Formula; Symmetry; Functional; Net magnetic moment [μB/atom]
In2S3; R3m, no. 160; rev-vdW-DF2; 0.00
Na3BiO4; P2/c; r2SCAN+rVV10; 0.00
ThPaN2; R-3m; DFT-r2SCAN; 0.00
HgZnS4C4N4; I-4, no. 82; DFT-r2SCAN; 0.00
CaMg3Ni2; P6/mmm; DFT-PBEsol; 0.00
WNbKO6; Ima2, no. 46; DFT-r2SCAN; 0.00
WCsO3F; Cm, no. 8; DFT-r2SCAN; 0.00
GaSeCl7; R3m; r2SCAN+D4; 0.00